* neutral complex [Pb(NO$_{3}$)$_{2}$(H$_{2}$O)$_{2}$] in water, roughly pentagonal pyramidal, singlet, ligand bound by 4 O; ligand, in any protonation state: nitrate: ωB97M-V/SMD//B3LYP-D4 with no outer waters (remark: a structure keeps a stray imaginary mode) lowest Wiberg bond order from Pb to the ligand's O 0.13, highest Wiberg bond order from Pb to the ligand's O 0.25, WBI_min(Pb–OH2) 0.20, maximum lead–water bond order (Wiberg) 0.24